Computed values

When the (100) face of SnTe3 (#129) (film thickness 6.6 Å) is calculated with PBEsol+D3, the DOS within ~0.2 eV of E_F is 0.357 states/eV per atom. When the (0001) face of Ti4Co3 (#176) (film thickness 8.4 Å) is calculated with PBEsol, the DOS within ~0.2 eV of E_F is 1.091 states/eV per atom. When the (110) face of Ti3Fe2Pd (#123) (film thickness 10.1 Å) is calculated with PBEsol, the DOS within ~0.2 eV of E_F is 0.789 states/eV per atom. When the (11-20) surface of LaYGa2Al2 (P-3m1) (8.6 Å film) is calculated with PBEsol, the DOS within ~0.2 eV of E_F is 0.613 states/eV per atom. When the (001) face of ReTe2 (#205) (film thickness 13.1 Å) is calculated with PBEsol, the DOS within ~0.2 eV of E_F is 0.603 states/eV per atom. We ran r2SCAN on the (10-10) face of MAX-phase Ti2GaC (film thickness 13.2 Å) and found that its DOS within ~0.2 eV of E_F is 0.496 states/eV per atom. We ran PBEsol on MnAl2 (#70) and found that its DOS within ~0.2 eV of E_F is 0.381 states/eV per atom, its electron spin polarization in an energy window around E_F is -92.04 % and its maximum local spin moment is 1.161 Bohr magnetons. We ran PBEsol on a slab cut parallel to the (101) plane of PtGaSi (around 10 Å in thickness, indices relative to the ordered structure's axes) (remark: doubtful) and found that its DOS within ~0.2 eV of E_F is 0.464 states/eV per atom. When the (001) surface of MnPd10 (C2/m) (11.8 Å film) is calculated with GAM, the DOS within ~0.2 eV of E_F is 1.339 states/eV per atom, the electron spin polarization in an energy window around E_F is -27.88 % and the maximum local spin moment is 4.087 Bohr magnetons. We ran r²SCAN+SOC on the (001) face of TaPt8 (#139) (film thickness 3.9 Å) and found that its DOS within ~0.2 eV of E_F is 0.795 states/eV per atom. We ran r²SCAN+SOC on the (111) surface of Cu3Sn (Pm-3m) (4.4 Å film) and found that its DOS within ~0.2 eV of E_F is 0.536 states/eV per atom. When the (100) face of FePtNi2 (#139) (film thickness 3.6 Å) is calculated with HSE06 (remark: doubtful: the cells may be in different spin or electronic states, so their differences needn't come from the stated change), the DOS within ~0.2 eV of E_F is 0.238 states/eV per atom and the electron spin polarization in an energy window around E_F is 16.37 %. When the (110) face of Hf5NbRh4 (#123) (film thickness 4.7 Å) is calculated with r2SCAN, the DOS within ~0.2 eV of E_F is 0.804 states/eV per atom. We ran LDA on the (100) surface of Ca2CuO3 (Immm) (4.8 Å film) and found that its DOS within ~0.2 eV of E_F is 0.284 states/eV per atom. We ran vdW-DF3-opt1 on the (100) surface of Ta2WB2 (P4/mbm) (15.2 Å film) and found that its DOS within ~0.2 eV of E_F is 0.420 states/eV per atom. We ran PBEsol on the (100) face of MgZrRh (#129) (film thickness 9.7 Å) and found that its DOS within ~0.2 eV of E_F is 0.646 states/eV per atom.